Calculated properties

compound, symmetry, system, functional, remark, result
tetragonal ScPd8, I4/mmm, -, DFT (r2SCAN), -, E_f -0.43 eV/atom
tetragonal Ti2Co5NiAl4, I4/mmm, -, PBEsol+DMFT, -, largest lasting magnetic moment of any d shell in the paramagnetic regime 0.284 μ_B; largest instantaneous d-electron local moment 1.592 μ_B; mass enhancement m*/m 1.472
AgLi2IrH6, P-3m1, -1% biaxial strain in the (0001) plane, DFT-PBEsol, -, volume 10.1 Å³ per atom
trigonal Ga3B3As4Sb2, P3m1, -2.4% biaxial strain in the (0001) plane, DFT (r2SCAN), doubtful, lattice parameter c 19.18 angstrom; longest Sb–X distance (X = first-shell neighbor) 2.511 angstrom; strain along the (0001) plane normal 1.252 %